Calculated properties

compound	space group	case	functional	remark	result	lab value
(110) potassium chloride surface	-	6.6-Å-thick slab	DFT (r2SCAN)	-	surface energy per unit area 0.31 J/m^2	KCl (Fm-3m): surface energy 0.11 J/m² (298 K)
CoNiCu2	I-4m2	(100) surface, 7.1 Å film	DFT-PBEsol	-	average nearest-neighbor distance ⟨dNN⟩ 2.411 Å; film thickness measured between the outermost atomic centers 5.363 Å; minimum atomic pair distance r_min 2.385 Å	-
GeSi5N8	R-3m	Sb substituting for Ge, 1 in 4	DFT (r2SCAN)	doubtful	M_tot per cell 0.333 μ_B; maximum local spin moment 0.044 μ_B	-
trigonal GaIn₂P₃	P3m1, #156	neutral indium-on-gallium antisite defect, supercell of 24 atoms	DFT-PBEsol	-	theoretical widest gap in the density of states around EF 0.649 eV; theoretical occupied-unoccupied gap 0.649 eV	-
HfTaCN	R3m	neutral N vacancy, 28-atom cell, from the pure elements	DFT (LDA)	-	energy of formation 3.02 eV	-
CrB-type calcium monosilicide	Cmcm, #63	gallium-for-silicon substitution, 12.5% Ga-doped	DFT-PBE	-	density of electronic states g(E) within roughly 0.4 eV on either side of the Fermi level 0.392 states/eV per atom	-
Cd2ZnS3	P3m1	(11-20) surface, 4.1 Å film	HSE06+D3(BJ)	-	theoretical band gap 3.31 eV	-
tetragonal AgMg₂Sn₂	I4₁/amd, #141	-	PET-OMat-S (machine-learned potential)	-	cell volume per atom 24.2 Å³ per atom	-
cobalt(II) chloride	-	2D sheet	DFT-PBEsol	-	cell length a 3.431 Å; vertical distance between the top and bottom atoms 2.669 Å	-
InGaAlP3	Imm2	(010) surface, 4.0 Å film	DFT-PBE	-	theoretical Eg (direct) 1.690 eV	-
Zr3Ge3N8	R3	C substituting for N (next to 3 Ge), 1 in 16	DFT-PBE	-	theoretical widest gap in the density of states around EF 0.733 eV; theoretical occupied-unoccupied gap 0.733 eV	-
(11-20) rhombohedral CdSSeZn surface	R3m, #160	8.1-Å-thick slab	DFT-PBEsol	-	surface energy per unit area 0.41 J/m^2	-
(010) monoclinic Al₆As₅P surface	Cm, #8	6.0-Å-thick slab	DFT (r2SCAN)	-	ionization energy 5.70 eV	-
tetragonal LiO₂Sb	P4mm, #99	2D sheet, 1-layer	DFT (LDA)	-	cleavage energy 0.33 J/m^2	-
tetragonal Mn₂NiZn	P4/mmm, #123	-	PET-OMat-S (machine-learned potential)	-	C44 100.3 GPa	-
triclinic GeMg₄O₁₂Si₂Sn	P1, #1	-	SevenNet-l3i5 (machine-learned potential)	-	incompressibility 86 GPa	-